Computed values

- Zr3Ti3Ge2P (P-62m), neutral B interstitial, 27-atom cell, from the pure elements: optB88-vdW (remark: doubtful: it includes the strain energy of another functional's geometry) E_f 1.0 eV
- In3Al3P4Sb2 (P1, No. 1), neutral interstitial O atom (O_i), 24-atom simulation cell, with respect to the elemental phases: r2SCAN E_f -1.8 eV
- In4Ga2P5As (Pm, No. 6), neutral P monovacancy (VP) (site 5 of 5), 24-atom simulation cell, with respect to the elemental phases: LDA (remark: doubtful: it includes the strain energy of another functional's geometry) E_f 2.5 eV
- Ag3Cu2Al (P3m1, No. 156), neutral Cu monovacancy (VCu) (site 1 of 2), 24-atom simulation cell, with respect to the elemental phases: PBEsol (remark: doubtful) E_f 1.0 eV
- CaCd3O4 (P4/mmm, No. 123), neutral Cd monovacancy (VCd) (site 2 of 2), 32-atom simulation cell, with respect to the elemental phases: PBEsol E_f 4.1 eV
- Hf3GaC (Cmcm), neutral Hf interstitial, 30-atom cell, from the pure elements: PBEsol E_f 5.3 eV
- Nb2Rh3Zn (P4/mmm, No. 123), neutral Zn monovacancy (VZn), 24-atom simulation cell, with respect to the elemental phases: HSE06 (remark: doubtful: it includes the strain energy of another functional's geometry) E_f 2.6 eV
- HfZrMnFe (F-43m, No. 216), neutral Zr antisite on the Hf site (ZrHf), 32-atom simulation cell, with respect to the elemental phases: PBEsol E_f 0.2 eV
- LiSn2BiSe4 (P2/m, No. 10), neutral Bi antisite on the Sn site (BiSn) (site 1 of 2), 32-atom simulation cell, with respect to the elemental phases: rev-vdW-DF2 (remark: doubtful: it includes the strain energy of another functional's geometry) E_f 0.6 eV
- Hf5S5Se3Te2 (Cm), neutral S vacancy (site 3 of 5), 30-atom cell, from the pure elements: PET-MAD-S 1.6+D3(BJ) (machine-learned potential) E_f 4.4 eV
- Sc4ZrO (P-1, No. 2), neutral interstitial He atom (He_i), 36-atom simulation cell, with respect to the elemental phases: HSE06 (remark: doubtful: it includes the strain energy of another functional's geometry) E_f 2.1 eV
- Pd5Bi2 (P-1, No. 2), neutral Pd self-interstitial (Pd_i), 28-site supercell, μ_Bi at the Bi-rich limit: SevenNet-l3i5 (machine-learned potential) E_f 1.0 eV